Simulation summary

At the r2SCAN+rVV10//rev-vdW-DF2 level, the F-transfer step from adsorbed BHF2 to the Ir(100) surface, BHF2* → BHF* + F* (remark: the same calculation in rev-vdW-DF2 missed its lab check; the path may rise further; only an estimate, as no saddle converged; a reactant or product has no intact minimum; further bonds break past the saddle) shows a transition-state energy relative to the gas-phase reactant of -0.26 eV.

According to rev-vdW-DF2, MoS2 (molybdenum disulfide) (space group P6_3/mmc, No. 194) (2H phase, sheared along [2-1-10] on (0001), remaining stresses zero) (remark: the same calculation in r2SCAN+rVV10 missed its lab check) has a theoretical strength in shear τ_th (first local maximum of the Cauchy stress) of 0.67 GPa.

According to rev-vdW-DF2, an ordered monolayer of the sulfonic acid C8H18O3S (R-SO3H → RSO3* + ½ H2, R = octyl) on bare Au(111) surface (3.92 molecules/nm², 2 per cell) (remark: without the herringbone reconstruction) has a count of tail torsion angles in the gauche state of 0 per cell, a mean number of adsorbate–substrate bonds of 2 per molecule and an average adsorbate–substrate bond length d(O–Au) of 2.30 Å.

According to PBEsol ΔSCF on HSE06 geometries, a Si atom (bonded to 2 O at 1.63 to 1.66 Å, 1 N at 1.72 Å and 1 Si at 2.30 Å; 1.4 Å from the defect's centre; 0.5 Å into the amorphous SiO2 from the interface) at an O vacancy (charge 0; 0.2 Å into the amorphous SiO2 from the interface) in a stack of SiO2/Si3N4 interface (remark: atoms' shifts narrowly missed their lab check; one small model of the interface; the frozen core made Si's shifts 12% too large in test molecules; includes this model's interface dipole) has a Si 2p chemical shift from the average binding energy in the bulk-like region of the amorphous Si3N4 in the absence of the defect of 0.27 eV, a Si 2p ΔBE (initial-state part, ref. mean BE inside a-Si3N4 without the defect) of 0.07 eV and a total minus initial-state Si 2p BE shift, both measured from the mean line inside the amorphous Si3N4 with the defect absent of 0.20 eV.